Computed values

the reaction C2H5* → CH3CH* + H* on Al-terminated θ-CuAl2(001); harmonic transition-state theory on r²SCAN+rVV10//rev-vdW-DF2 (remark: the same calculation in rev-vdW-DF2 missed its lab check on barriers); log10 of the forward rate constant in s⁻¹ (200 °C): -0.8; log10 of the forward rate constant in s⁻¹ (300 °C): 1.5; log10 of the forward rate constant in s⁻¹ (400 °C): 3.2; log10 of the backward rate constant in s⁻¹ (300 °C, per site at unit coverages): 0.8
surface reaction C5H4(C2H5)* → cyclo[C(CH2CH3)CCHCHCH]* + H* on the (10-15) facet of Ru; harmonic transition-state theory on optB88-vdW//rev-vdW-DF2 (remark: the same calculation in rev-vdW-DF2 missed its lab check on barriers); log10 of the forward rate constant in s⁻¹ (200 °C): 7.9; log10 of the forward rate constant in s⁻¹ (300 °C): 8.8; log10 of the forward rate constant in s⁻¹ (400 °C): 9.5; log10 of the backward rate constant in s⁻¹ (300 °C, per site at unit coverages): 6.5
hydrogen transfer from adsorbed CH2NCH to the N-terminated ε-TaN(10-11) surface to form adsorbed CH2NC; harmonic transition-state theory on optB88-vdW//rev-vdW-DF2 (remark: the same calculation in rev-vdW-DF2 missed its lab check on barriers; the barrier may be too low, as DFT didn't follow the whole path); log10 of the forward rate constant in s⁻¹ (200 °C): 1.6; log10 of the forward rate constant in s⁻¹ (300 °C): 3.6; log10 of the forward rate constant in s⁻¹ (400 °C): 5.1; log10 of the backward rate constant in s⁻¹ (300 °C, per site at unit coverages): 4.4
reaction TiCpCl2* + AlH(CH3)2Cl* → TiHCpCl2* + Al(CH3)2Cl* on Al-terminated Al3Ti(110); harmonic transition-state theory on optB88-vdW//rev-vdW-DF2 (remark: the same calculation in rev-vdW-DF2 missed its lab check on barriers; a much lower path may exist); log10 of the forward rate constant in s⁻¹ (200 °C, per site at unit coverages): 2.2; log10 of the forward rate constant in s⁻¹ (300 °C, per site at unit coverages): 4.0; log10 of the forward rate constant in s⁻¹ (400 °C, per site at unit coverages): 5.4
splitting of CH3C(O)NC* into co-products CH3CO* and CN* on the (111) face of copper; harmonic transition-state theory on optB88-vdW//rev-vdW-DF2 (remark: the same calculation in rev-vdW-DF2 missed its lab check on barriers); log10 of the forward rate constant in s⁻¹ (200 °C): 1.0; log10 of the forward rate constant in s⁻¹ (300 °C): 3.1; log10 of the forward rate constant in s⁻¹ (400 °C): 4.5; log10 of the backward rate constant in s⁻¹ (300 °C, per site at unit coverages): 4.5
the reaction Al(Me-amd)Cl2* → Al(Me-amd)Cl* + Cl* on Al/Rh-terminated RhAl(110), Me-amd: N,N'-dimethylacetamidinate; harmonic transition-state theory on rev-vdW-DF2 (remark: this method missed its lab check on barriers); log10 of the forward rate constant in s⁻¹ (200 °C): 12.6; log10 of the forward rate constant in s⁻¹ (300 °C): 12.7; log10 of the forward rate constant in s⁻¹ (400 °C): 12.8; log10 of the backward rate constant in s⁻¹ (300 °C, per site at unit coverages): 10.0; log10 of the reaction probability per collision from the gas (300 °C): 0.0
RhCl(CO)2(a) → Rh(CO)2(a) + Cl(a) on the Rh(111) surface with a preadsorbed chlorine density of 6.0 atoms/nm², simulation cell of 1.01 nm² in the surface plane; harmonic transition-state theory on r²SCAN+rVV10//rev-vdW-DF2 (remark: the same calculation in rev-vdW-DF2 missed its lab check on clean surfaces' barriers; an adsorbed state may be short-lived; no saddle, and the path may rise further; the slab's lower magnetic state isn't used; may be too fast, as any rise to the separated fragments isn't counted); log10 of the forward rate constant in s⁻¹ (200 °C): -12.6; log10 of the forward rate constant in s⁻¹ (300 °C): -8.2; log10 of the forward rate constant in s⁻¹ (400 °C): -5.1
reaction MoCl* + H* → Mo* + HCl* on Si-terminated tetragonal MoSi2(112); harmonic transition-state theory on RPBE//rev-vdW-DF2 (remark: no saddle was found on the path); log10 of the forward rate constant in s⁻¹ (200 °C, per site at unit coverages): -11.0; log10 of the forward rate constant in s⁻¹ (300 °C, per site at unit coverages): -6.5; log10 of the forward rate constant in s⁻¹ (400 °C, per site at unit coverages): -3.3; log10 of the backward rate constant in s⁻¹ (300 °C, per site at unit coverages): 13.1